First-principles data

Within DFT-r2SCAN, tetragonal sodium lithium oxide NaLi₃O₂ (P4/nmm) is found to have a shear modulus of 62 GPa and a Young's modulus (Y) of 148 GPa.